First-principles data

MS2 run on N2ScY(001) (space group No. 141), film thickness 13.9 Å (remark: doubtful: it includes the strain energy of another functional's geometry) finished: specific surface energy = 1.21 J/m²
r2SCAN meta-GGA run on GeMg3N8Si4 (space group No. 5), neutral Va_Si center (site 1 of 3), 32-atom simulation cell, with respect to the elemental phases finished: defect formation energy = 4.73 eV
DFT-LDA run on BMg2(010) (space group No. 12), film thickness 9.4 Å finished: work function = 3.49 eV
DFT (PBEsol) run on FeGa10La2 (space group No. 69), Zn_Ga center (site 2 of 4), 1/20 substitution (remark: not the ground state) finished: average DOS within approximately ±0.4 eV of the Fermi level = 0.456 states/eV per atom, spin polarisation near the Fermi level = -36.00 %, net spin magnetization integrated over the cell = 2.271 Bohr magnetons, maximum site-projected spin moment = 1.219 Bohr magnetons
r2SCAN+D3(BJ)-ATM run on MoP2 (space group No. 36), Zr_Mo center, 1/12 substitution finished: average DOS within approximately ±0.4 eV of the Fermi level = 0.200 states/eV per atom
DFT (PBEsol) run on CaPdSi (space group No. 14) finished: average DOS within approximately ±0.4 eV of the Fermi level = 0.394 states/eV per atom
r2SCAN+D3(BJ) run on F6Li2Si (space group No. 150) (remark: doubtful) finished: hole conductivity effective mass (directional harmonic mean) = 4.546 m_0
DFT (PBEsol) run on Ca2Mg6Y(11-20) (space group No. 191), film thickness 13.6 Å finished: work function = 3.64 eV
r2SCAN meta-GGA run on AuCo2Sc4(0001) (space group No. 166), film thickness 7.1 Å finished: mean nearest-neighbor separation = 2.729 Å, slab thickness between the outermost nuclei = 5.611 Å, minimum atomic pair distance r_min = 2.674 Å
DFT (PBEsol) run on Cu2PtZn3 (space group No. 164), Hg_Zn center (next to 7 Cu, 1 Pt and 6 Zn), 1/18 substitution finished: average DOS within approximately ±0.4 eV of the Fermi level = 0.290 states/eV per atom
DFT (PBEsol) run on Pt2Sn3 (space group No. 194), Lu_Sn center (10-fold site), 4.17% Lu substitution finished: average DOS within approximately ±0.4 eV of the Fermi level = 0.328 states/eV per atom
PET-OMat-S (machine-learned potential) run on Pb4SSe2Te (space group No. 160) finished: Hill-averaged shear modulus GH = 21.78 GPa, E_Hill = 55.85 GPa, elastic tensor component C11 = 70.64 GPa, elastic tensor component C12 = 24.37 GPa, elastic tensor component C13 = 33.99 GPa, elastic tensor component C33 = 58.46 GPa